DFT results

1. rhombohedral MnSc$_{2}$FeO$_{6}$ [R$\bar{3}$]: GGA-PBEsol (remark: not the ground state) formation energy from the elements -2.49 eV per atom
2. Co2NiCu [I-4m2], neutral Co vacancy (site 1 of 2), 32-atom cell: r2SCAN meta-GGA average outward displacement of the defect's nearest neighbors -0.019 Å, maximum displacement of a host atom from its unrelaxed position 0.091 Å